{"compound": "4H-SiC (P63mc) at a substitutional P doping level of 3.8×10²⁰/cm³ (0.781% of Si lattice sites)", "system": "neutral dopant in a periodic supercell, quasi-cubic site with 4 C neighbors, undoped r2SCAN lattice parameters, 3m site symmetry, without SOC", "method": "r2SCAN", "remark": "the same calculation in HSE06 missed its lab check; another form is close in energy, and other methods may prefer it", "theoretical change in the band gap on doping (between the host-like band edges) [eV]": -0.018}
{"compound": "reaction Ru(EtCp)(dmpd)* → Ru(cyclo[C(CHCH3)CHCHCHCH])(dmpd)* + H* on Ru(0001) precovered with 5.0 O per nm²", "system": "1.59 nm² cell, dmpd: 2,4-dimethylpentadienyl", "method": "harmonic transition-state theory on RPBE//rev-vdW-DF2", "remark": "the barrier may be too high, as the path starts above the reactants' lowest state; may be too fast, as any rise to the separated fragments isn't counted; the reactant is unbound in this method, so this means little", "log10 of the forward rate constant in s⁻¹ (200 °C)": 1.2, "log10 of the forward rate constant in s⁻¹ (300 °C)": 3.1, "log10 of the forward rate constant in s⁻¹ (400 °C)": 4.5}
{"compound": "a 4-layer stack of H-MoTe2 in AbA BcB CaC AbA stacking", "system": "sites lettered from the bottom, anions in capitals", "method": "HSE06 on r2SCAN+rVV10 geometries", "remark": "not checked against measurements", "mean electrostatic potential at layer 2's atoms minus layer 1's (from the bottom) [mV]": -43.4, "mean electrostatic potential at layer 3's atoms minus layer 2's (from the bottom) [mV]": -53.0, "mean electrostatic potential at layer 4's atoms minus layer 3's (from the bottom) [mV]": -59.2}
{"compound": "beta-Ga2O3", "space_group": "C2/m", "system": "Mn on Ga's site, in its lowest form at each charge", "method": "r2SCAN", "remark": "not checked against measurements", "transition level above valence band (0/-1) [eV]": 2.87, "pressure coefficient of the transition level's height above the valence band (0/-1) [meV/GPa]": 36, "pressure coefficient of the transition level's depth below the conduction band (0/-1) [meV/GPa]": 9}
{"compound": "rutile-type TiO₂ with 1 Zn and 2 Ta substituted on the Ti sublattice per 8-formula-unit cell", "system": "Imm2 symmetry, lowest in energy of the configurations tested, zero-stress cell, axes as in ideal rutile (a ≤ b), single domain at constant strain and 0 K", "method": "PBEsol", "remark": "the same calculation in r2SCAN+rVV10 missed its lab check; functionals disagree on whether it's polar; the cell is polar, so this may be a frozen ferroelectric's response; undoped rutile TiO2 comes out much too soft", "mean static permittivity": 192, "static permittivity along a": 188, "static permittivity along b": 188, "static permittivity along c": 200}
{"compound": "the reaction CHCCHCHCHO* → CHCCHCHCO* + H* on Mo(110)", "method": "harmonic transition-state theory on rev-vdW-DF2", "remark": "this method missed its lab check on barriers", "log10 of the forward rate constant in s⁻¹ (200 °C)": 11.3, "log10 of the forward rate constant in s⁻¹ (300 °C)": 11.6, "log10 of the forward rate constant in s⁻¹ (400 °C)": 11.9, "log10 of the backward rate constant in s⁻¹ (300 °C, per site at unit coverages)": 5.3, "log10 of the reaction probability per collision from the gas (300 °C)": 0.0}
{"compound": "polar orthorhombic (Pca2_1) ZrO₂, Y on 12.5% of cation sites, Ti on 6.25% of cation sites, compensating O vacancies on 3.12% of O sites", "system": "cell and ions relaxed to zero stress, single Zr₂₆Y₄Ti₂O₆₂ SQS cell", "method": "r2SCAN", "remark": "the polar phase is strongly distorted", "mean static permittivity (at fixed strain)": 27.8, "static permittivity along the long axis a (at fixed strain)": 22.9, "static permittivity along b (at fixed strain)": 28.6, "static permittivity along the polar axis c (at fixed strain)": 31.9}
{"compound": "bare Mo(110) versus amorphous Si3N4 with 4.3 NH2 and 4.3 NH per nm²", "system": "initial uptake of MoO2Cl2 after the inhibitor benzotriazole (100 Pa; a layer with a one-molecule gap in each cell wherever it stays), precursor at 10 Pa", "method": "transition-state theory on optB88-vdW//r2SCAN+rVV10 (no better than guessing on published processes)", "remark": "r2SCAN+rVV10 missed its lab check on sticking probabilities; first steps on ideal surfaces, not a film's selectivity; one patch of a glass that a learned potential made; the limits are for a further step that takes 1 s or no time; the slab has a lower form; this approach missed its lab check on selectivity; uptake on Mo(110) may be too high; uptake on Si3N4 may be too low", "lower limit of log10 of the uptake rate on Mo(110) over that on Si3N4 (250 °C)": 4.7, "lower limit of log10 of the uptake rate on Mo(110) over that on Si3N4 (400 °C)": 4.6, "lower limit of log10 of the uptake rate on Mo(110) over that on Si3N4 (550 °C)": 4.4, "upper limit of log10 of the uptake rate on Mo(110) over that on Si3N4 (250 °C)": 7.9, "upper limit of log10 of the uptake rate on Mo(110) over that on Si3N4 (400 °C)": 7.1, "upper limit of log10 of the uptake rate on Mo(110) over that on Si3N4 (550 °C)": 6.5}
{"compound": "P21/c phase of Hf₀.₅Zr₀.₅O₂", "system": "film constrained in plane to the (101) net of the polar phase, biaxially strained by +2%, own lowest-energy orientation, alloy modeled by one Hf₁₆Zr₁₆O₆₄ SQS", "method": "r2SCAN+rVV10", "remark": "not checked against measurements", "mean static permittivity (at fixed strain)": 18.9, "static permittivity normal to the film (at fixed strain, with its long axis at about 45° to the film's normal, its twofold axis in the film's plane and the normal within its obtuse angle)": 21.0, "mean optical permittivity": 4.88, "lowest principal static permittivity (at fixed strain)": 16.8, "middle principal static permittivity (at fixed strain)": 18.6, "highest principal static permittivity (at fixed strain)": 21.5}
{"compound": "the gas-phase dissociative electron attachment e⁻ + SiOClBr → SiOCl⁻ + Br", "method": "CCSD(T)//ωB97X-D3(BJ)", "remark": "not checked against measurements", "thermochemical threshold energy at 0 K [eV]": 0.41}
{"compound": "amorphous Si₃N₄ film surface with NH₂ and NH site densities of 4.3 and 4.3 nm⁻², respectively", "system": "reaction RuO4 → RuO4* (in which the surface's Si-N bond parts) at a full inhibitor layer of 1,2,4-triazole (bound by triazole + NH2* → C2H2N3* + NH3; 3.4 per nm²), less one molecule per cell,, 1.16 nm² surface unit cell, gas-phase pressure of 10 Pa", "method": "transition-state theory on r2SCAN+rVV10", "remark": "not checked against measurements; from a constrained structure, not a true saddle; its edge-sharing tetrahedra may be unusually reactive; one patch of a glass that a learned potential made; the slab has a lower form; with estimated vibrations", "log10 of the prefactor of the reaction from the adsorbed state in s⁻¹ (250 °C)": 12.3, "log10 of the rate constant of the reaction from the adsorbed state in s⁻¹ (250 °C)": -19.8}
{"compound": "the reaction Mo(Cp)* + H* → Mo* + CpH* on Mo/Si-terminated tetragonal MoSi2(110)", "method": "harmonic transition-state theory on optB88-vdW//rev-vdW-DF2", "remark": "the same calculation in rev-vdW-DF2 missed its lab check on barriers; the saddle has no imaginary mode on a rigid slab; the saddle is only one stage's, and another may be higher; DFT didn't follow the whole path", "log10 of the forward rate constant in s⁻¹ (200 °C, per site at unit coverages)": -11.6, "log10 of the forward rate constant in s⁻¹ (300 °C, per site at unit coverages)": -7.5, "log10 of the forward rate constant in s⁻¹ (400 °C, per site at unit coverages)": -4.6, "log10 of the backward rate constant in s⁻¹ (300 °C, per site at unit coverages)": 7.6}
{"compound": "wurtzite GaN alloyed with Sr and Zr at 12.5% and 12.5% of the cation sites, respectively", "system": "cell and ions relaxed to zero stress, single Ga₃₆Sr₆Zr₆N₄₈ SQS cell", "method": "r2SCAN+rVV10", "mean Born effective charge of N (perpendicular to c) [e]": -2.80, "mean Born effective charge of N (along c) [e]": -2.92}
{"compound": "perovskite CaTiO3 with 2 Zr for Ti in 8 formula units", "system": "one quasi-random cell, stress-free, space group P21, pseudocubic axes a ≤ b ≤ c", "method": "r2SCAN+rVV10", "remark": "this method missed its lab check; functionals give different space groups", "soft-mode frequency along a [cm-1]": 46, "soft-mode frequency along b [cm-1]": 104, "soft-mode frequency along c [cm-1]": 114, "soft-mode share of the ionic permittivity along a": 0.94, "soft-mode share of the ionic permittivity along b": 0.44, "soft-mode share of the ionic permittivity along c": 0.39}
{"compound": "the gas-phase dissociative electron attachment e⁻ + EtNH2 → NH2CH2CH2 + H⁻", "system": "parent molecule: ethylamine", "method": "B2GP-PLYP-D3(BJ)//ωB97X-D3(BJ)", "remark": "not checked against measurements", "thermochemical threshold energy at 0 K [eV]": 3.71}
{"compound": "diamond cubic Si", "space_group": "Fd-3m", "system": "Al on Si's site next to N on Si's site, charge 0, C3v symmetry", "method": "r2SCAN", "mean distance from N to 3 Si neighbours (for the defect's N, 64-site cell, one k-point) [Å]": 1.986, "bond length Al-N (at the defect, 64-site cell, one k-point) [Å]": 2.123, "net spin moment [μB]": 0}